Computed values

Formula	Case	Theory	Remark	Quadrupole coupling C_Q of ¹⁷O [MHz]	Field-gradient asymmetry η
low-density a-InGaZnO4 model with ρ = 5.24 g·cm⁻³	O atom (bonded to 1 In, 1 Ga and 2 Zn; 2.66 Å from the defect) at an O vacancy holding one H (charge +1; as H on metal; the missing O was bonded to 2 Ga and 1 Zn; nearest metals Ga at 1.7 Å, Zn at 1.8 Å, Ga at 2.8 Å, Zn at 3.4 Å and Ga at 3.7 Å)	DFT (r2SCAN)	such values missed their lab check; a learned potential made the glass; the structure isn't a minimum in HSE06; includes a lasting rearrangement of the glass	2.83	0.19